* Al5NPAs3 (R3m), at 3 GPa: hybrid DFT (HSE06) cell volume per atom 19 Å^3/atom
* Ba3Sr2ZnO6 (C2): MACE-MPA-0+D3(BJ) (machine-learned potential) cell volume per atom 18 Å^3/atom